Simulation summary

Task: estimate the DFT-LDA result for RbPbI3 [R-3c] (remark: doubtful: it includes the strain energy of another functional's geometry).
Answer: formation energy per atom -1.24 eV atom⁻¹

Task: estimate the optPBE-vdW result for Co2PdNi2 [C2/m] (remark: doubtful: it includes the strain energy of another functional's geometry).
Answer: formation energy per atom 0.06 eV atom⁻¹

Q: What does rMS-RPBEl give for RaIrPtSe6 [P312]?
A: The formation energy per atom is -0.39 eV atom⁻¹.

Task: estimate the r2SCAN meta-GGA result for SrNiPdGeSi [Pma2].
Answer: formation energy per atom -0.62 eV atom⁻¹

Task: estimate the DFT (PBEsol) result for Pb4SnSe2Te3 [I4mm].
Answer: formation energy per atom -0.40 eV atom⁻¹

Q: What does DFT-LDA give for Au3Ge [Imm2]?
A: The formation energy per atom is 0.03 eV atom⁻¹.

Task: estimate the AM05 result for Cd4SnSTe2Se2 [C2/m] (remark: doubtful: it includes the strain energy of another functional's geometry).
Answer: formation energy per atom -0.39 eV atom⁻¹

Task: estimate the SCAN+rVV10 result for monoclinic BaBiO3 [C2/m] (remark: doubtful: it includes the strain energy of another functional's geometry).
Answer: formation energy per atom -2.02 eV atom⁻¹

Task: estimate the r2SCAN meta-GGA result for Al4BP5 [I-4m2].
Answer: formation energy per atom -0.53 eV atom⁻¹

Q: What does DFT (PBEsol) give for BaCrV2O8 [P-3m1]?
A: The formation energy per atom is -2.41 eV atom⁻¹.

Task: estimate the HSE06 hybrid DFT result for Au4InSn2Sb [I4/mmm].
Answer: formation energy per atom -0.06 eV atom⁻¹

Q: What does BEEF-vdW give for Nb3CrAl2C2 [P3m1]?
A: The formation energy per atom is -0.43 eV atom⁻¹.

Q: What does rev-vdW-DF2 give for Pt4S5Te3 [Pm]?
A: The formation energy per atom is -0.40 eV atom⁻¹.

Q: What does DFT (PBEsol) give for BaAuSeF [P4/nmm]?
A: The formation energy per atom is -1.94 eV atom⁻¹.

Q: What does DFT (PBEsol) give for Zr3NiGa2Al3 [P-62m]?
A: The formation energy per atom is -0.66 eV atom⁻¹.

Task: estimate the SCAN+rVV10 result for LuZnPTe [R-3m] (remark: doubtful: it includes the strain energy of another functional's geometry).
Answer: formation energy per atom -0.89 eV atom⁻¹

Task: estimate the r2SCAN+D3(BJ) result for TaNO2F6 [C2/m].
Answer: formation energy per atom -2.31 eV atom⁻¹

Task: estimate the DFT-LDA result for Ta2MoSe2Te4 [P3m1] (remark: doubtful: it includes the strain energy of another functional's geometry).
Answer: formation energy per atom -0.38 eV atom⁻¹

Q: What does DFT (PBEsol) give for TlInSn2Bi2 [P1]?
A: The formation energy per atom is 0.03 eV atom⁻¹.

Q: What does LAK give for Al6N2P3As [P3m1] (remark: doubtful: it includes the strain energy of another functional's geometry)?
A: The formation energy per atom is -0.65 eV atom⁻¹.

Task: estimate the r2SCAN+rVV10+SOC result for Pb6H18F2N2Pd [C2/m].
Answer: formation energy per atom 0.15 eV atom⁻¹

Task: estimate the MS1 result for PtNi2Cu2Al5 [P4mm].
Answer: formation energy per atom -0.60 eV atom⁻¹

Task: estimate the r2SCAN meta-GGA result for Pd2NiSb4 [R-3m].
Answer: formation energy per atom -0.21 eV atom⁻¹

Task: estimate the AM05 result for FeAlGe [P42/mmc] (remark: doubtful: it includes the strain energy of another functional's geometry).
Answer: formation energy per atom -0.22 eV atom⁻¹